Relaxed structures from a DFT study of an N vacancy near the interface of Si3N4 on the polar faces of GaN

They can include metastable forms and reference structures, such as a clean host or a free molecule. Learned potentials proposed many of the starting structures, and made any amorphous part.

A periodic cell (Ga150H42N291Si100, charge +3), relaxed in HSE06:
583
Lattice="11.0371 11.4701 0 -11.9201 11.4701 0 -0.2932 -0.2245 23.9293" pbc="T T T"
H -4.259 10.309 0.012
H 7.212 10.306 0.041
N -1.753 12.699 0.44
N 9.719 12.683 0.445
N -0.409 18.091 0.523
N 0.015 6.592 0.595
N -2.297 4.386 0.69
N -2.734 15.874 0.692
N 0.755 3.54 0.845
N -0.937 9.623 0.793
N -7.169 11.074 0.771
N 4.313 11.097 0.83
N -4.927 13.429 0.806
N 6.554 13.422 0.807
N -8.087 14.163 0.846
N 3.406 14.188 0.843
N 0.326 15.037 0.838
N -5.791 16.44 0.774
N 5.682 16.441 0.751
N 1.725 20.32 0.834
N -1.382 21.095 0.789
N 3.048 5.765 0.877
N -3.174 7.348 0.919
N -6.214 8.07 0.893
N 5.26 8.072 0.91
N 2.164 8.846 0.86
N -10.234 11.886 0.852
N 1.251 11.898 0.852
N 2.614 17.242 0.868
N -3.617 18.819 0.927
N -4.061 10.395 0.997
N 7.415 10.395 1.023
Ga -2.248 10.964 1.312
Ga 9.234 10.954 1.329
Ga -3.187 13.968 1.261
Ga 8.297 13.952 1.265
Ga -1.787 19.301 1.349
Ga 0.406 1.656 1.375
Ga -0.533 4.842 1.446
Ga 4.746 6.25 1.425
Ga 1.783 7.018 1.396
Ga -1.353 7.835 1.375
Ga 0.84 10.179 1.403
Ga -0.035 13.147 1.362
Ga -6.232 14.629 1.418
Ga 5.259 14.636 1.419
Ga -0.968 16.343 1.42
Ga 4.305 17.731 1.418
Ga 1.339 18.495 1.363
Ga 0.399 21.64 1.399
Ga 2.581 4.07 1.473
Ga -3.637 5.554 1.453
Ga -7.563 9.328 1.495
Ga 3.914 9.328 1.517
Ga -5.389 11.735 1.452
Ga 6.103 11.74 1.491
Ga -8.547 12.35 1.461
Ga 2.927 12.378 1.48
Ga 2.142 15.559 1.474
Ga -4.077 17.027 1.466
Ga -4.483 8.61 1.554
Ga 6.998 8.603 1.572
N 0.353 1.732 3.343
N -1.378 7.841 3.324
N -2.264 10.936 3.289
N 9.218 10.931 3.302
N -0.09 13.211 3.335
N -3.128 13.976 3.268
N 8.354 13.967 3.272
N -0.957 16.303 3.337
N 1.244 18.556 3.347
N -1.818 19.311 3.31
N 2.566 3.995 3.411
N -0.516 4.821 3.354
N -3.608 5.544 3.37
N 4.809 6.311 3.391
N 1.688 7.083 3.368
N -7.573 9.36 3.411
N 3.907 9.361 3.429
N 0.811 10.122 3.372
N -5.392 11.663 3.399
N 6.093 11.664 3.427
N -8.449 12.409 3.406
N 3.03 12.419 3.42
N -6.271 14.726 3.371
N 5.213 14.728 3.371
N 2.126 15.471 3.41
N -4.049 17.017 3.382
N 4.369 17.784 3.382
N 0.369 21.587 3.367
N -4.48 8.609 3.455
N 7 8.607 3.472
Ga 0.802 3.498 4.005
Ga -2.275 4.262 3.983
Ga 3.022 5.797 3.991
Ga -0.057 6.593 4.024
Ga -3.138 7.33 4.013
Ga 2.117 8.857 4.028
Ga -0.957 9.647 3.974
Ga -4.029 10.424 4.001
Ga 7.46 10.418 4.017
Ga -10.24 11.912 3.992
Ga 1.232 11.921 3.99
Ga -1.837 12.707 3.982
Ga 9.649 12.698 3.996
Ga -4.913 13.463 3.959
Ga 6.572 13.467 3.968
Ga -8.022 14.195 4.029
Ga 3.457 14.209 4.03
Ga 0.355 14.982 3.993
Ga -2.714 15.738 3.984
Ga -5.821 16.494 4.023
Ga 5.657 16.501 4.016
Ga 2.577 17.28 3.98
Ga -0.498 18.071 4.018
Ga -3.569 18.799 4.022
Ga 1.677 20.327 4.022
Ga -1.391 21.109 3.981
Ga -6.254 8.082 4.054
Ga 5.229 8.076 4.064
Ga -7.138 11.152 4.057
Ga 4.341 11.154 4.065
N -2.271 4.275 5.929
N -0.961 9.649 5.932
N -1.84 12.697 5.943
N -4.919 13.457 5.929
N 6.564 13.46 5.933
N 0.357 14.988 5.946
N -2.713 15.748 5.934
N 2.572 17.28 5.943
N -1.396 21.115 5.939
N -1.387 1.222 5.956
N 0.806 3.507 5.955
N 3.019 5.803 5.954
N -0.072 6.58 5.969
N -3.148 7.342 5.95
N -6.259 8.096 5.986
N 5.226 8.094 5.996
N -9.355 8.874 5.969
N 2.125 8.872 5.975
N -4.034 10.413 5.95
N 7.456 10.411 5.965
N -7.141 11.157 5.997
N 4.34 11.158 6.009
N -10.236 11.924 5.962
N 1.237 11.929 5.964
N -8.021 14.209 5.977
N 3.454 14.218 5.978
N -5.807 16.501 5.963
N 5.667 16.507 5.956
N -0.516 18.056 5.963
N -3.58 18.813 5.96
Ga 0.38 1.728 6.623
Ga -2.713 2.493 6.577
Ga 2.575 4.017 6.594
Ga -0.505 4.781 6.583
Ga -3.6 5.552 6.556
Ga 4.785 6.297 6.596
Ga 1.708 7.081 6.592
Ga -1.391 7.876 6.582
Ga -4.485 8.626 6.567
Ga 7.005 8.622 6.578
Ga -7.592 9.371 6.607
Ga 3.892 9.364 6.605
Ga -10.674 10.15 6.62
Ga 0.798 10.146 6.601
Ga -2.278 10.917 6.593
Ga 9.219 10.911 6.612
Ga -5.369 11.679 6.592
Ga 6.124 11.678 6.587
Ga -8.478 12.433 6.619
Ga 3 12.439 6.602
Ga -0.08 13.212 6.598
Ga -3.168 13.967 6.579
Ga -6.252 14.714 6.591
Ga 5.23 14.72 6.576
Ga 2.123 15.502 6.584
Ga -0.952 16.266 6.588
Ga -4.042 17.025 6.569
Ga 4.334 17.774 6.59
Ga 1.26 18.559 6.591
Ga -1.825 19.349 6.607
N -2.717 2.502 8.525
N -0.496 4.785 8.535
N -3.605 5.565 8.494
N -6.703 6.294 8.539
N 4.792 6.296 8.542
N 1.711 7.088 8.545
N -1.392 7.904 8.53
N -4.494 8.63 8.512
N 6.995 8.632 8.521
N -7.597 9.36 8.547
N -3.174 13.977 8.534
N -6.259 14.714 8.543
N 5.221 14.717 8.529
N 2.119 15.5 8.546
N -0.944 16.272 8.544
N -4.049 17.046 8.509
N 1.259 18.564 8.535
N 0.39 1.734 8.595
N 2.577 4.019 8.551
N 3.888 9.354 8.552
N 0.802 10.143 8.582
N -10.669 10.153 8.593
N -2.284 10.922 8.553
N 9.218 10.918 8.573
N -5.384 11.67 8.555
N 6.115 11.67 8.552
N -8.48 12.438 8.575
N 3 12.443 8.572
N -0.078 13.216 8.57
N -1.826 19.381 8.559
Ga -2.282 4.3 9.121
Ga -5.358 5.03 9.137
Ga -0.08 6.597 9.095
Ga -3.164 7.354 9.107
Ga -6.257 8.089 9.128
Ga 5.242 8.081 9.139
Ga 4.334 11.139 9.119
Ga -2.73 15.779 9.129
Ga -0.511 18.082 9.143
Ga -3.596 18.831 9.138
Ga -1.389 1.239 9.188
Ga 0.836 3.519 9.232
Ga 3.028 5.792 9.173
Ga -9.354 8.864 9.216
Ga 2.131 8.863 9.203
Ga -0.968 9.678 9.235
Ga -4.054 10.401 9.173
Ga 7.454 10.395 9.178
Ga -7.169 11.143 9.171
Ga 1.229 11.928 9.192
Ga -1.854 12.708 9.178
Ga -4.937 13.452 9.18
Ga 6.559 13.464 9.153
Ga -8.025 14.218 9.208
Ga 3.45 14.248 9.161
Ga 0.372 15 9.221
Ga -5.797 16.491 9.162
Ga 2.557 17.284 9.185
Ga -10.218 11.916 9.28
Ga -1.377 21.151 9.285
N -0.106 6.632 11.017
N -3.157 7.373 11.026
N -1.406 1.268 11.128
N -2.294 4.338 11.052
N -5.35 4.994 11.09
N 3.027 5.799 11.122
N -6.246 8.05 11.067
N 5.256 8.062 11.075
N -4.07 10.395 11.145
N -7.21 11.091 11.111
N 4.301 11.111 11.08
N -1.867 12.723 11.126
N 6.559 13.458 11.114
N 3.443 14.242 11.147
N -2.741 15.819 11.058
N -5.791 16.463 11.115
N 2.546 17.281 11.134
N -0.526 18.119 11.068
N -3.597 18.859 11.062
N 0.841 3.551 11.234
N -9.344 8.834 11.176
N 2.132 8.85 11.207
N 7.444 10.402 11.152
N 1.244 11.929 11.188
N -4.932 13.432 11.15
N -8.021 14.224 11.165
N 0.366 15.014 11.225
N -0.979 9.747 11.261
N -10.208 11.906 11.266
N -1.37 21.216 11.323
Ga -0.534 4.86 11.629
Ga 6.077 11.659 11.645
Ga 3.026 12.436 11.565
Ga -0.986 16.354 11.648
Ga -2.704 2.567 11.706
Ga -3.62 5.62 11.709
Ga -6.696 6.26 11.679
Ga 4.804 6.271 11.738
Ga 1.643 6.991 11.664
Ga -1.42 7.902 11.699
Ga -4.499 8.589 11.69
Ga 6.993 8.606 11.74
Ga -7.561 9.282 11.738
Ga 3.973 9.312 11.741
Ga -5.459 11.631 11.708
Ga -3.161 14.043 11.694
Ga 5.234 14.702 11.728
Ga -4.067 17.101 11.73
Ga 0.362 1.733 11.844
Ga -2.386 11.015 11.84
Ga 9.148 11.025 11.848
Ga -0.116 13.213 11.823
Ga -6.254 14.69 11.764
Ga 1.211 18.532 11.813
Ga -1.854 19.381 11.756
Ga 2.631 4.053 11.914
Ga 0.828 10.158 11.864
Ga -8.433 12.434 11.86
Ga 2.132 15.543 11.896
Ga -10.555 10.111 11.999
H 0.224 1.594 13.396
H -8.162 12.597 13.445
H 3.349 12.605 13.44
H -0.162 12.958 13.37
N -5.812 11.479 13.547
N 5.745 11.613 13.487
N -2.571 2.947 13.575
N -0.702 5.202 13.566
N -3.408 5.764 13.635
N -6.472 6.085 13.575
N 5.081 6.108 13.629
N 1.344 7.123 13.637
N -1.515 7.83 13.605
N -4.513 8.27 13.584
N 3.95 8.63 13.635
N -2.967 14.415 13.551
N -1.148 16.673 13.589
N 6.916 8.328 13.655
N -7.435 8.657 13.738
N -3.861 17.244 13.655
N 0.923 18.599 13.741
N -1.982 19.291 13.66
N 3.039 4.298 13.783
Si 2.302 8.479 13.768
N 1.391 9.889 13.798
N 5.057 14.538 13.803
N 2.486 15.737 13.776
N -2.9 11.463 13.911
N 8.623 11.533 13.877
N -6.3 14.592 13.868
H -0.01 4.561 13.98
N -9.909 9.809 13.954
H -0.475 16.014 13.995
Si -2.337 4.567 14.084
Si -3.104 7.405 14.13
H -7.229 9.591 14.121
H 6.033 14.646 14.096
H -5.32 14.818 14.066
Si -2.784 16.041 14.086
Si -0.261 6.843 14.212
Si -5.998 7.593 14.178
Si 5.346 7.688 14.198
Si 4.673 12.712 14.243
Si -3.588 18.889 14.182
Si 4.1 16.098 14.295
Si -0.701 18.312 14.263
H 9.318 10.999 14.446
H -0.011 14.114 14.421
Si -7.275 16.121 14.359
H 0.571 2.734 14.455
H -2.164 10.964 14.456
Si 1.925 19.796 14.475
Si -4.518 11.17 14.609
Si 7.002 11.249 14.556
Si -6.297 12.806 14.578
Si -3.071 13.17 14.705
Si 8.49 13.196 14.756
N 0.653 3.494 15.138
N 0.105 14.829 15.142
Si 2.279 3.975 15.249
Si -10.568 10.593 15.248
Si 1.705 15.38 15.243
Si 0.808 10.415 15.265
N -4.644 12.828 15.291
N -10.361 12.271 15.507
N 6.973 12.82 15.458
N 1.132 12.059 15.604
N -0.885 10.625 15.657
N -2.722 15.762 15.749
N -1.236 22.134 15.663
N -2.201 4.34 15.756
N -3.015 7.828 15.848
N 4.282 12.027 15.823
N 2.841 14.156 15.797
N -1.251 1.888 15.888
N -5.787 7.621 15.891
N 5.567 7.827 15.904
N -4.887 10.156 15.913
N -7.244 11.943 15.906
N -1.793 13.271 15.905
N -8.52 14.23 15.855
N -3.523 19.344 15.909
N -0.352 6.81 15.98
N 6.78 10.402 15.999
N 4.265 16.241 16.029
N -0.861 18.238 16.013
Si -0.762 3.504 16.144
N -7.119 16.278 16.11
N -8.682 8.017 16.166
Si -1.306 14.903 16.163
Si -0.042 0.803 16.286
Si 6.967 8.744 16.314
Si -0.519 12.228 16.281
Si 2.614 12.582 16.273
Si -8.871 12.661 16.272
H -2.361 5.131 16.36
N 2.108 5.409 16.355
Si -4.45 8.57 16.425
H -2.879 16.54 16.373
N 1.518 16.689 16.416
H 3.414 9.571 16.602
Si 5.982 12.092 16.68
N 1.05 9.558 16.834
Si 4.072 14.737 16.841
Si -1.677 7.568 16.868
Si -7.105 7.91 16.882
N -10.206 10.001 16.888
Si -6.2 10.852 16.905
Si -2.149 19.03 16.896
Si -7.349 14.785 16.998
Si 0.598 5.779 17.071
H -5.485 13.501 17.083
Si 0.049 17.21 17.144
Si 3.588 5.394 17.225
Si 3.036 16.815 17.189
N 3.416 8.84 17.301
Si -0.515 10.134 17.265
Si -0.824 21.647 17.275
Si 4.848 7.975 17.418
N -7.233 9.561 17.501
N 5.312 13.695 17.538
N -0.268 4.26 17.579
Si -8.969 9.149 17.58
N -0.845 15.666 17.598
N -6.206 13.804 17.744
H 6.124 14.294 17.707
H -4.524 6.019 17.818
H -5.089 17.438 17.812
N 2.253 12.738 17.931
N -9.319 12.831 17.917
N -1.658 20.371 17.919
N -0.136 0.293 17.998
Si 1.846 8.588 17.963
N -1.296 8.89 17.999
N -0.561 11.718 17.996
N -1.956 6.405 18.075
N 6.512 8.733 18.097
N -4.386 8.753 18.14
N -2.524 17.875 18.099
N 3.658 18.124 18.073
N 3.509 3.998 18.207
N 4.266 6.584 18.237
N -5.064 11.567 18.164
N 3.151 15.39 18.152
N 6.509 11.783 18.322
H -9.838 12.073 18.334
H 1.806 11.963 18.396
N 0.86 6.978 18.452
H -3.089 13.58 18.504
N 0.161 18.207 18.574
Si -3.431 5.997 18.808
Si -3.994 17.415 18.789
Si -4.103 10.347 18.869
Si 7.272 10.399 18.914
Si 2.346 14.127 18.92
Si -9.229 14.187 18.946
Si -1.28 3.944 19.024
Si -1.845 15.346 19.038
N -1.715 2.264 19.094
N -2.244 13.66 19.063
H -2.724 2.268 19.185
Si -5.996 12.712 19.158
Si -0.758 6.642 19.291
N -9.352 8.824 19.316
Si 5.355 12.733 19.293
Si -1.108 0.671 19.39
N -3.008 4.449 19.393
N 8.934 10.637 19.45
Si -1.537 12.155 19.412
N -3.545 15.874 19.373
Si -1.338 17.949 19.378
N -2.501 10.689 19.519
Si -1.817 20.74 19.623
Si -4.944 8.113 19.707
N 1.982 8.808 19.676
Si -1.387 9.33 19.73
Si 6.439 8.09 19.815
Si 3.862 17.749 19.8
Si 4.321 6.178 19.947
N -6.931 11.378 19.945
Si 1.173 18.72 19.914
N 1.307 3.009 19.98
N -0.342 5.125 19.953
N 4.529 11.268 20.001
N 3.618 13.61 19.985
N 1.041 14.49 19.994
N -8.093 13.737 20.126
N -0.937 16.402 20.06
N -3.903 6.87 20.227
N -6.462 16.312 20.247
N 5.025 16.375 20.151
N 2.151 17.317 20.234
N -4.424 18.332 20.213
Si 1.677 7.249 20.329
N -1.472 7.762 20.339
N -6.55 7.902 20.252
N -4.817 9.737 20.311
N 6.653 9.713 20.344
N 6.031 13.994 20.321
N -2.024 19.216 20.308
N 2.602 5.82 20.413
N 4.847 7.891 20.397
N -5.496 13.895 20.388
Si -4.312 4.097 20.454
N -9.779 11.762 20.492
N 1.708 11.792 20.546
Si -4.779 15.456 20.472
Si -9.751 10.035 20.558
Si 0.751 16.122 20.605
N -0.468 21.336 20.554
Si 1.175 4.613 20.666
Si 4.513 14.834 20.74
Si -6.676 9.724 20.793
N -0.101 9.93 20.784
Si 1.64 10.095 20.799
Si 3.353 12.121 20.847
Si -8.144 12.166 20.797
Si -6.994 14.761 20.803
Si 4.736 9.684 20.917
N -0.499 0.884 21.135
Si 1.127 1.559 21.058
N -0.918 12.462 21.112
Si 0.71 13.092 21.067
H -0.825 22.144 21.08
H -0.466 10.79 21.208
Si -2.719 7.35 21.467
Si -3.213 18.815 21.469
N 0.266 18.808 21.519
H -0.279 19.668 21.469
N -8.321 9.868 21.648
H 0.177 8.227 21.696
N 0.716 7.36 21.779
N 3.11 9.898 21.814
Si -4.187 10.081 21.908
Si 7.277 10.066 21.947
N -4.116 4.313 22.186
N -3.531 11.739 22.151
N 7.925 11.72 22.163
N -4.545 15.747 22.194
N 0.746 4.785 22.342
N -3.212 8.741 22.279
N 8.193 8.701 22.32
N 0.363 16.287 22.308
N -2.363 17.472 22.341
N -1.913 5.982 22.357
N -5.928 10.124 22.39
N 5.537 10.128 22.445
N -7.395 15.06 22.441
N 4.06 15.094 22.369
Si -1.667 1.219 22.52
N 1.669 2.266 22.539
N -1.365 2.999 22.513
H -6.014 6.107 22.544
H -4.335 12.272 22.5
N -7.845 12.379 22.47
N 3.67 12.417 22.492
Si -2.109 12.736 22.52
N -1.786 14.505 22.533
H 5.487 6.084 22.574
H 7.142 12.241 22.572
N 1.247 13.764 22.556
Si -0.592 17.687 22.633
Si -0.187 6.173 22.747
Si -2.509 4.362 22.857
Si -2.941 15.854 22.855
Si 5.331 16.19 22.939
Si -7.411 10.803 22.955
Si 4.074 10.844 23.037
Si -6.131 16.159 22.96
Si 0.369 3.301 23.061
Si -8.495 13.836 23.062
Si 2.989 13.875 23.064
Si -0.051 14.826 23.052
H -1.301 9.379 23.703
H 1.487 20.102 23.744
H -1.733 20.86 23.7
H -3.51 7.277 23.84
H -6.475 7.901 23.805
H 5.005 7.9 23.823
H 1.934 8.617 23.771
H -3.966 18.754 23.849
